Simulation summary

Task: estimate the DFT (PBEsol) result for KRbTl2O2 in Cm (biaxially strained by -2.4% in the (010) plane, cell otherwise fixed).
Answer: calculated E_g 1.14 eV